Computed values

MgPb3S3Se (R3m, No. 160), point defect Va_Pb^{0} (site 2 of 3), supercell of 32 atoms by WC -> calculated widest gap near the Fermi level 0.355 eV, calculated gap between filled and empty levels 0.000 eV
PtCuAl4 (C2/m, No. 12) by DFT-r2SCAN -> shortest distance between two atoms 2.500 Å